Calculated properties

Mg on Ga's site near the interface of amorphous SiO₂ on amorphous InGaZnO₄ (model 2), 3.9 Å into the amorphous InGaZnO4 from interface 1 by HISS (remark: one site in one model; a metastable level in HSE06; the same calculation in HSE06 missed its lab check) => transition level above valence band of amorphous InGaZnO4 (+1/0) 2.22 eV, transition level above valence band of amorphous InGaZnO4 (0/-1) 1.46 eV